First-principles data

perovskite YTiO₃ in Pnma, orthorhombic / r2SCAN+U, harmonic (remark: with Born charges and ε∞ in PBEsol+U) / top Γ-point phonon frequency ν_max with the long-range dipole-dipole (LO-TO) correction: 678 cm-1